amorphous SiO2 with 4.1 OH per nm², tetrakis(ethylmethylamido)hafnium adsorbed on a full inhibitor layer of acetic acid (bound by AcOH + OH* → C2H3O2* + H2O; 3.4 per nm²), less one molecule per cell,, 1.45 nm² cell, gas at 10 Pa
functional: transition-state theory on ωB97M-V//r2SCAN+rVV10
remark: not checked against measurements; one patch of a glass that a learned potential made; the slab has a lower form; with estimated vibrations
log₁₀ of the equilibrium fractional surface coverage of the undissociated molecule at 250 °C, reactions excluded: -12.1

amorphous Si3N4 with 4.3 NH2 and 4.3 NH per nm², bis(ethylcyclopentadienyl)ruthenium adsorbed on a full inhibitor layer of benzotriazole (bound by benzotriazole + NH2* → C6H4N3* + NH3; 3.4 per nm²), 1.16 nm² cell, gas at 10 Pa
functional: transition-state theory on rev-vdW-DF2//r2SCAN+rVV10
remark: not checked against measurements; one patch of a glass that a learned potential made; the slab has a lower form; with estimated vibrations
log₁₀ of the equilibrium fractional surface coverage of the undissociated molecule at 250 °C, reactions excluded: -9.2